Calculated properties

When a top Cu atom (originally bonded to 4 Cl) carrying 2 C2H5 (the surface has 2 Cl fewer) on CuCl2(001) (cell area 1.67 nm²) is calculated with r²SCAN+rVV10 (remark: a lower magnetic state may exist; a state may be metastable; an electron also moves, which the equation doesn't show; its electronic state is in doubt), the Bader charge on Cu is 0.74 e, the summed ligand Bader charge is -0.09 e, the outward displacement of the Cu atom is 0.68 Å, the shortest bond distance from the Cu atom to the surface is 2.36 Å and the residual coordination number of the Cu atom to the surface is 2.
When BaSi2 (P6/mmm, hexagonal) (at the r2SCAN equilibrium geometry) is calculated with PBEsol + Boltzmann transport with a constant mean free path (remark: not checked against measurements; the lattice has imaginary phonons at 295 K in one or more functionals), the relative resistivity change in a transverse magnetic field (orbital effect, averaged over three axes, B times mean free path of 100 T nm) is 1.4 %, the relative resistivity change in a transverse magnetic field (orbital effect, averaged over three axes, B times mean free path of 1000 T nm) is 51 %, the orbital LMR at B × MFP = 100 T nm (mean of three axes) is 0.95 % and the orbital LMR at B × MFP = 1000 T nm (mean of three axes) is 31 %.
When the reaction Hf(NMe2)4 → Hf(NMe2)3* + NMe2* (Hf(NMe2)4 = tetrakis(dimethylamido)hafnium) at a full inhibitor layer of acetic acid (bound by AcOH → C2H3O* + O* + ½ H2; 3.9 per nm²) on clean (110) facet of Mo (surface cell area 1.54 nm², p = 10 Pa) is calculated with transition-state theory on optB88-vdW//r²SCAN+rVV10 (remark: not checked against measurements; an unconfirmed saddle; the product can fall back, so it assumes a further step that takes 1 s; with estimated vibrations), the lg(r_net / s⁻¹) per site, competing pathways excluded, T = 150 °C is -2.6, the lg(r_net / s⁻¹) per site, competing pathways excluded, T = 250 °C is -3.4 and the lg(r_net / s⁻¹) per site, competing pathways excluded, T = 350 °C is -5.5.
We ran HSE06 on r²SCAN geometries on an O atom (bonded to 1 In and 2 Ga; to 1 In and 3 Ga without the defect; 3.56 Å from the defect) at interstitial H (charge +1; as a hydroxyl; nearest metals Zn at 2.4 Å, In at 2.5 Å, Ga at 2.5 Å, Ga at 2.5 Å and Zn at 2.6 Å) in amorphous In-Ga-Zn-O (In:Ga:Zn = 2:1:2) (remark: such values missed their lab check; a learned potential made the glass; the sign means little, as η is near 1) and found that its ¹⁷O quadrupole coupling constant (C_Q) is 4.14 MHz.
When an O atom (bonded to 3 In and 1 Ga at 1.87 to 2.42 Å) in a-InGaZnO4 at a low density of 5.53 g/cm³ (pristine structure from quench run 2) is calculated with HSE06 on r²SCAN geometries (remark: such values missed their lab check; a learned potential made the glass), the ¹⁷O quadrupole coupling constant (C_Q) is 2.97 MHz.
When the gas-phase reaction BF3 + H2O → BF2(OH) + HF is calculated with transition-state theory on CCSD(T)//PBE0-D3(BJ) (remark: not checked against measurements; the barrier from the reactants' complex may be much higher), the decadic logarithm of the rate per molecule (s⁻¹) at T = 200 °C with 100 Pa of the co-reactant is -5.3, the decadic logarithm of the rate per molecule (s⁻¹) at T = 300 °C with 100 Pa of the co-reactant is -3.8 and the decadic logarithm of the rate per molecule (s⁻¹) at T = 400 °C with 100 Pa of the co-reactant is -2.8.
When polar orthorhombic (Pca21) Hf0.5Zr0.5O2 with Ga on 6.25% of the cation sites and Ta on 6.25% of the cation sites (stress-free, one quasi-random Hf14Zr14Ga2Ta2O64 cell, single domain, axis 1 the long one and 3 along the polarization as counted from fluorite) is calculated with r²SCAN+rVV10 (remark: not checked against measurements), the C44 is 85 GPa, the C55 is 83 GPa and the C66 is 120 GPa.
When the gas-phase reaction Zn(OiPr)2 → Zn(OH)(OiPr) + propene is calculated with transition-state theory on ωB97M-V//PBE0-D3(BJ) (remark: not checked against measurements), the log10(k∞/s⁻¹) at 200 °C is -14.1, the log10(k∞/s⁻¹) at 300 °C is -9.1 and the log10(k∞/s⁻¹) at 400 °C is -5.6.